## RuAl (space group Pm-3m), step along [1-10] on the (110) surface, unreconstructed, one layer high, from the vicinal (3 3 -1) surface with terraces 8.9 Å wide, lowest-energy edge termination in PBEsol at midway chemical potentials, whose least coordinated atom is Al with 7 neighbours, with 0.5 more Al atoms per period than the crystal and its terraces would have, mean over the Al atoms with 10 neighbours within 3.09 Å
PBEsol results
displacement u⊥ from the bulk lattice site (normal to the vicinal plane, positive outwards): -0.02 Å
average relative bond-length change Δd/d_bulk: -0.6 %